{"compound": "clean Ir(111) surface", "system": "surface Ir atom (bonded to H and 9 Ir, and to C of the adsorbate; level with the adsorbate-free surface's top heavy atom; one of 2 alike) beside reacted SiMe3(NHSiMe3) (split into C4H13NSi2 (on Ir) and 2 × CH3 (on Ir)), surface coverage 0.98 nm⁻²", "method": "r²SCAN on r²SCAN+rVV10 geometries", "remark": "other products may be lower", "Bader effective charge of iridium in the ground state [e]": 0.03, "Bader charge of Ir with the core hole (hole charge included) [e]": -0.13}